formula  case  functional  remark  calculated average in-gap impurity band energy relative to the VBM [eV]  calculated lower edge of the in-gap impurity band relative to the VBM [eV]  calculated in-gap impurity band top (VBM = 0) [eV]  filling fraction of the dopant-induced band in the gap [%]  Sn site-projected character of the impurity band (IB) within the bandgap [%]  contribution from the neighbours of Sn to the impurity band in the band gap [%]
InGaZnO4 (space group R3m) doped with 3.1×10²¹ cm⁻³ Sn on 25% of the Zn sites  Ga and Zn on separate crystal planes, periodically arranged neutral dopants, cell fixed to the undoped r2SCAN one, site point group m, spin-orbit interaction omitted  LAK on r²SCAN geometries  not checked against measurements; the host is distorted throughout the cell; another form is close in energy, and other methods may prefer it  2.49  1.44  2.81  100  31  44